First-principles data

[r²SCAN+rVV10] Ir3Te8 [#148]: ρλ product along the least favorable axis = 69.2 ×10⁻¹⁶ Ω m²
[r2SCAN] In3MgBa4 [#123]: formation energy per atom = -0.41 eV per atom
[r2SCAN] Al2Co3Y [#191]: atomic volume = 14.8 Å³/atom
[r²SCAN+U] elpasolite PuNaCs2Cl6: μ_0M_s = 0.18 T